Computed values

At the r²SCAN level, Sc4Co3In (P4/mmm) shows a lightness (L*) of 73, a color coordinate a* of -1, a colour coordinate b* of -4 and a colour coordinate C* (CIELAB) of 4.

At the r2SCAN+rVV10 level, Cu1 La2 Rb1 S1 Se3 (Cmcm) shows a mh* along a of 1.8 mₑ, a hole effective mass along the c axis of 8.4 mₑ and a hole effective mass along the b axis of 27 mₑ.

According to r2SCAN+rVV10 shifted to the HSE06 gap, PSe (C2/m) has a refractive index along the c axis at 589 nm of 2.49, an index of refraction for 589 nm light polarized perpendicular to the bc-plane of 3.01 and a RI at 589 nm (along b) of 3.26.

At the HSE06 level, Bi2 In3 La1 (C2/c) shows a computed band gap with SOC of 0.00 eV.

At the r²SCAN level, Ti4Sn2C (I4/mmm) shows an unscreened Drude plasma energy of 1.96 eV, an unscreened plasma energy (minimum over polarisation directions) of 1.42 eV, a lowest volume plasmon energy Ep of 16.62 eV, a solar absorptance αs (opaque) of 50 %, a daylight transmittance of a 10 nm film of 27 % and a spectral width of the indefinite-permittivity range of 0.00 eV.

According to r²SCAN, La2MoN4 (P21/c) has an elastic tensor component C11 of 191 GPa, an elastic tensor component C12 of 76.4 GPa, an elastic tensor component C13 of 88.0 GPa, an elastic tensor component C22 of 237 GPa, an elastic tensor component C23 of 77.7 GPa and an elastic tensor component C33 of 192 GPa.

At the r²SCAN level, Al1 Ga2 V3 (Cmmm) shows a max. atomic-sphere spin moment ms of 1.74 μ_B.

At the HSE06 level, Ba1 F6 Fe1 (I4/mmm) shows a computed Eg^dir of 1.99 eV.